crystal, symmetry, case, theory, remark, result
HfO2, Pca21, "Ti on Hf's site next to interstitial H, charge 0, spin 1/2, about C1 symmetry, nucleus: H with 1 O at 0.97 Å, 1 Ti at 2.30 Å and 1 Hf at 2.43 Å, part of the defect, 2.3 Å from the atom with the most spin", PBEsol on HSE06 geometries, the electron may be partly the host's own, isotropic hyperfine constant a of the ¹H nucleus 3.94 MHz; axial component b of the ¹H hyperfine tensor (with A∥ = a + 2b) 6.64 MHz; integrated spin magnetization in the atom's Voronoi volume 0.013 electrons
clean Mo(110), -, "band of the symmetric Mo-N stretch of NH bonded to three Mo (one mode per cell) at the reacting site after the step NH2* → NH* + H* (earlier: NH2 is adsorbed alone), 1.1 nm² cell", rev-vdW-DF2, such values missed their lab check in r2SCAN+rVV10; the product may have lower forms, harmonic normal-mode frequency 555 cm-1